DFT results

formula; space group; case; theory; remark; result; experiment
bare TiN(100) surface; -; "reaction MoCl5 → MoCl4* + Cl* at a full inhibitor layer of hexanethiol (bound by HexSH → C6H13S* + ½ H2; 5.6 per nm²), 1.78 nm² cell, gas at 10 Pa"; transition-state theory on rev-vdW-DF2//r2SCAN+rVV10; "not checked against measurements; from a constrained structure, not a true saddle; its electronic state is in doubt; other bonds change too; the adsorbed precursor is ionized, so this holds only at about one per cell; the inhibitors move aside, over an unknown barrier; the product can fall back, so it assumes a further step that takes 1 s; the top may be a constrained point on the way into the layer; with estimated vibrations"; "log₁₀ of the net reaction rate per surface site (s⁻¹) at 250 °C, side reactions ignored -27.0; log₁₀ of the net reaction rate per surface site (s⁻¹) at 400 °C, side reactions ignored -21.2; log₁₀ of the net reaction rate per surface site (s⁻¹) at 550 °C, side reactions ignored -18.1"; -
ZnEt2 adsorbed on bare β-Si3N4(0001); -; coverage 0.67 per nm², intact; r2SCAN+rVV10; "the surface is metastable, as it has a lower form; at best metastable, as a reacted form is lower in r2SCAN+rVV10"; "Q_Bader(adsorbate), net 0.05 e; vacuum level shift upon adsorption -0.79 eV"; -
dissociation of adsorbed SiHI into adsorbed SiH and an adsorbed I atom on Ni-terminated δ-Ni2Si(100) (axes b < a < c); -; -; r2SCAN+rVV10//rev-vdW-DF2; the same calculation in rev-vdW-DF2 missed its lab check; transition-state energy relative to the adsorbed reactant 0.39 eV; -
amorphous SiO2 with 4.1 OH/nm²; -; "reaction O-H* + (O)2Zr(NMe2)2* → (O)3Zr(NMe2)* + HNMe2 (later ligand exchange; following O-H* + Zr(NMe2)4 → O-Zr(NMe2)3* + HNMe2 and then O-H* + O-Zr(NMe2)3* → (O)2Zr(NMe2)2* + HNMe2; the grafted Zr is bonded to two O of the surface), 1.45 nm² cell"; RPBE//r2SCAN+rVV10; "not checked against measurements; may be largely strain; one patch of a glass that a learned potential made"; "reaction energy ΔEr to the isolated products -0.17 eV; reaction energy ΔE before by-product desorption, products adsorbed -0.45 eV; desorption energy of the gas-phase product 0.28 eV"; -
N adsorbed on clean Mo(110), coverage 7.2 nm⁻²; -; reaction N(g) → N(surface), 0.84 nm² cell; r2SCAN+rVV10; this method missed its lab check; ΔEr averaged over coverage from 0 to this value -6.71 eV; -
reactant complex of the gas-phase ligand exchange MoO2I2 + SiH3N(CH3)2 → MoO2(N(CH3)2)I + SiH3I; -; singlet; ωB97X-D3(BJ); -; "Si–I distance (bond formed in the reaction) 3.39 Å; MBO of the Si–I bond that forms in the reaction 0.07"; -
monoclinic HfO2; -; Ti–vacancy complex (Ti_Hf–V_O), charge -2, spin 1, on the O site with 4 Hf at a mean 2.20 Å, about C1 symmetry, nucleus: O with 2 Hf at 1.98 to 2.06 Å and 1 Ti at 2.13 Å, 2.13 Å from the atom with the most spin; DD-PBE0 on HSE06 geometries; -; "isotropic part of the ¹⁷O hyperfine tensor 2.13 MHz; uniaxial hyperfine constant b of the oxygen-17 nucleus (A∥ = a + 2b) -0.55 MHz; CQ(¹⁷O) -0.26 MHz; Voronoi spin population of the atom 0.025 electrons"; -
(Zn, Zr)-codoped w-Al0.75Sc0.25N with Zn on 4.17% and Zr on 4.17% of cation sites; -; stress-free, one quasi-random Al32Sc12Zr2Zn2N48 cell, single domain; DFT-PBEsol; not checked against measurements; "elastic modulus C11 296 GPa; elastic modulus C12 145 GPa; elastic modulus C13 130 GPa; elastic modulus C33 205 GPa; elastic modulus C44 91 GPa"; -
the gas-phase ligand exchange BBr3 + Zn(C2H5)2 → BBr2CH2CH3 + Zn(C2H5)Br; -; -; transition-state theory with Eckart tunneling on PBE0-D3(BJ)//ωB97X-D3(BJ); not checked against measurements; "log10 k_HPL at 100 °C (k in cm³/molecule/s) -16.4; log10 k_HPL at 200 °C (k in cm³/molecule/s) -16.2; log10 k_HPL at 300 °C (k in cm³/molecule/s) -16.1; log10 k_HPL at 400 °C (k in cm³/molecule/s) -15.9"; -
indium zinc oxide (amorphous, 1 In per 3 Zn); -; O atom (bonded to 2 In and 1 Zn at 1.95 to 2.13 Å), defect-free, quenched sample 3; HSE06 on r2SCAN geometries; "such values missed their lab check; a learned potential made the glass"; ¹⁷O C_Q -3.64 MHz; -
clean ruthenium (0001) surface; -; "reaction HfCl4 → HfCl3* + Cl* at a full inhibitor layer of (dimethylamino)trimethylsilane (bound by SiMe3(NMe2) → SiC5H14N* + ½ H2; 1.9 per nm²), 1.57 nm² cell"; r2SCAN+rVV10; "not checked against measurements; the inhibitors move aside, over an unknown barrier; the top may be a constrained point on the way into the layer"; "ΔE‡ relative to the separated reactants 0.06 eV; ΔETS = ETS(with inhibitor) − ETS(without inhibitor), best site on each surface 2.88 eV"; -
ZrN; Fm-3m; -; r2SCAN+rVV10 on rescaled r2SCAN geometries; -; formation enthalpy -2.03 eV/atom; formation enthalpy = -87 kcal/mol (298 K)